Simulation summary

At the rev-vdW-DF2 level, H2O on Ir(211) with 14.6 preadsorbed F atoms per nm² (1.09 nm² surface supercell) (remark: the layer has a lower arrangement that the search missed) shows a Bader charge on the adsorbate (net) of 0.25 e, a change in surface work function after adsorption of 0.13 eV and a largest harmonic frequency of the adsorbed species of 3219 cm⁻¹.
According to rev-vdW-DF2, HCOOH/Ru(10-15) with 1.8 acac nm⁻² preadsorbed (1.69 nm² cell, acac: acetylacetonate) has a Bader charge on the adsorbate (net) of -0.41 e, a change in surface work function after adsorption of 0.32 eV and a largest harmonic frequency of the adsorbed species of 3370 cm⁻¹.
At the rev-vdW-DF2 level, CHF2 adsorbed on Rh(100) shows a Bader charge on the adsorbate (net) of -0.24 e, an adsorption-induced work function change at a coverage of one adsorbate per 1.16 nm² of 0.03 eV and a largest harmonic frequency of the adsorbed species of 2938 cm⁻¹.
At the rev-vdW-DF2 level, C2H2/Si-terminated Mo3Si(110) with an N precoverage of 11.8 nm⁻² (1.35 nm² surface supercell) (remark: the surface itself rearranges; the layer rearranges into a higher form than its reference, and a lower one may exist; the layer has a lower arrangement that the search missed; may include a further rebuilding of the surface) shows a Bader charge on the adsorbate (net) of -1.05 e, a change in surface work function after adsorption of -0.17 eV and a largest harmonic frequency of the adsorbed species of 3042 cm⁻¹.
At the r²SCAN+rVV10 level, O2 adsorbed on fluorinated α-Al2O3(0001), with 5.1 terminal F and 5.1 bridging F per nm² (coverage 0.73 per nm², intact) shows a Bader charge on the adsorbate (net, positive for electron loss) of 0.00 e, a vacuum energy level shift on adsorption of -0.15 eV and an adsorbate spin magnetic moment from Hirshfeld partitioning (absolute value) of 1.97 Bohr magnetons.
According to rev-vdW-DF2, MoO2F2 on Mo(110) with 10.7 preadsorbed F atoms per nm² (1.12 nm² surface supercell) (remark: the layer rearranges into a higher form than its reference, and a lower one may exist; the layer has a lower arrangement that the search missed) has a Bader charge on the adsorbate (net) of -1.71 e, a change in surface work function after adsorption of 0.70 eV and a largest harmonic frequency of the adsorbed species of 648 cm⁻¹.
According to r²SCAN+rVV10, Cl2 adsorbed at the bare (001) face of monoclinic HfO2 (associative (non-dissociative) adsorption at 0.95 nm⁻²) (remark: partly dissociated, with a bond stretched by over 18%; the surface is metastable, as it has a lower form; at best metastable, as a reacted form is lower in r2SCAN+rVV10; a bond of the surface opens) has a Bader charge on the adsorbate (net, positive for electron loss) of -0.39 e and a vacuum energy level shift on adsorption of 0.06 eV.